{"formula": "gaseous RhF4⁺", "case": "singlet, cation of: rhodium tetrafluoride", "xc": "ωB97X-D3(BJ)", "remark": "a ground state's spin is unsure", "distance from central Rh to ligand F [Å]": 1.762, "smallest angle between two Rh–F bonds at the same Rh atom [deg]": 109, "maximum bond angle θ(F-Rh-F) [deg]": 110}
{"formula": "gaseous RhF6", "xc": "PBE0-D3(BJ)", "rhodium-fluorine bond length (central atom to ligand atom) [Å]": 1.811, "intrinsic atomic orbital (IAO) charge on the central Rh [e]": 2.26, "Bader charge on the central Rh [e]": 2.55}
{"formula": "transition state for gas-phase ligand exchange between RhF6 and AlCl3 to give RhClF5 and AlCl2F", "case": "quartet path, step 2 of 2", "xc": "ωB97X-D3(BJ)", "length of the Rh–F bond that is cleaved in the reaction [Å]": 2.29, "Mayer bond order of the Rh–F bond broken in the reaction": 0.28, "length of the Al–Cl bond that is cleaved in the reaction [Å]": 3.44, "Mayer bond order of the Al–Cl bond broken in the reaction": 0.02, "separation of the rhodium and chlorine atoms between which the reaction forms a bond [Å]": 2.99, "Mayer bond order (MBO) of the Rh–Cl bond created during the reaction": 0.37}
{"formula": "gaseous RhF2Cl⁻", "case": "doublet, anion of: chlorodifluororhodium", "xc": "ωB97X-D3(BJ)", "remark": "a ground state's spin is unsure", "distance from central Rh to ligand F [Å]": 1.921, "Rh–Cl distance [Å]": 2.268, "θ(Cl–Rh–F) [deg]": 95, "θ_F-Rh-F [deg]": 170}
{"formula": "gas-phase ligand-exchange intermediate (reactants RhF6 + AlCl3, products RhClF5 + AlCl2F)", "case": "quartet, whose only reacting bonds are the old Rh-F and the new Al-F", "xc": "ωB97X-D3(BJ)", "length of the Rh–F bond that is cleaved in the reaction [Å]": 2.18, "Mayer bond order of the Rh–F bond broken in the reaction": 0.27, "length of the Al–Cl bond that is cleaved in the reaction [Å]": 4.30, "Mayer bond order of the Al–Cl bond broken in the reaction": 0.00, "separation of the rhodium and chlorine atoms between which the reaction forms a bond [Å]": 3.77, "Mayer bond order (MBO) of the Rh–Cl bond created during the reaction": 0.02}